First-principles data

Calculations on the ligand transfer F* + GaCl3 → Cl* + GaFCl2, which hands Cl to a top Hf atom (originally bonded to 5 F and 1 O) on amorphous HfO2 with 6.7×10¹⁴ F atoms/cm² (cell area 1.19 nm²) with ωB97M-V//r2SCAN+rVV10 (remark: r2SCAN+rVV10 missed its lab check on barriers; a higher saddle may lie on the way; a lower path may exist; a more strongly bound state lies off this path; one patch of a glass that a learned potential made; the barrier may be largely the molecule's release from another site; the surface is metastable, as it has a lower form) yield an overall activation barrier including product desorption (maximum energy increase from any state to a subsequent one) of 2.18 eV.
With r2SCAN+rVV10, we obtain for the reaction O-H* + Ta(NtBu)(NEt2)3 → O-Ta(NtBu)(NEt2)2* + HNEt2 (first ligand exchange) on hydroxyl-terminated α-Al2O3(0001), 15.3 bridging OH per nm² (surface supercell of 1.37 nm²) (remark: this method missed its lab check on barriers; includes a rearrangement after desorption) an effective energy barrier including the desorption step (largest climb from any state to any later state) of 1.04 eV.